Computed values

DFT-PBEsol predicts that a foreign Ag atom on the (110) crystal face of W [Im-3m] (surface: vicinal (5 4 -1), unreconstructed, step direction: [1-11], terrace width: 11.6 Å, line density: 1 Ag per 8.2 Å of step, site: terrace center, top layer, substituting W) has a Δz above the unrelaxed top layer of the terrace of 0.29 angstrom and a closest Ag-W contact of 2.81 angstrom. DFT-PBEsol predicts that atomic H_ads on the (110) face of AlNi [Pm-3m] (stepped (5 4 -1) surface without reconstruction, 10.5 Å terraces, step edges parallel to [1-11], one H for every 9.9 Å of step, at the terrace center and 2-fold coordinated by terrace Ni) has a Δz above the unrelaxed top layer of the terrace of 0.89 angstrom and a closest H-Ni contact of 1.67 angstrom.